Simulation summary

| Crystal | Space group | System | Functional | Remark | Average phonon-defect scattering rate at 2 THz due to force-constant changes only [ns⁻¹] | Average phonon-defect scattering rate at 3 THz due to force-constant changes only [ns⁻¹] | Average phonon-defect scattering rate at 4 THz due to force-constant changes only [ns⁻¹] | Average phonon-defect scattering rate at 6 THz due to force-constant changes only [ns⁻¹] | Average phonon-defect scattering rate at 8 THz due to force-constant changes only [ns⁻¹] | Average phonon-defect scattering rate at 12 THz due to force-constant changes only [ns⁻¹] |
|---|---|---|---|---|---|---|---|---|---|---|
| 4H-SiC | P63mc | V on Si's site, 4H polytype, quasi-cubic (k) Si site, charge -1, 2 unpaired electrons, no free-carrier scattering, 1e20 defects/cm³ | PBEsol (partly with r2SCAN force constants) + T-matrix and Boltzmann transport | the same calculation in r2SCAN missed its lab check on dopants that give free carriers; the defect's scattering is probably a little low; leaves out scattering by the defect's spin or reorientation; from a small supercell, whose images affect the defect strongly; sensitive to a small gap between the defect's levels | 0.22 | 1.2 | 5.3 | 120 | 100 | 57 |